{"compound": "GaAl2As3", "space_group": "Imm2", "system": "(010)-oriented surface, film thickness 6.1 Å", "method": "HSE06@PBE", "ionisation energy [eV]": 5.6}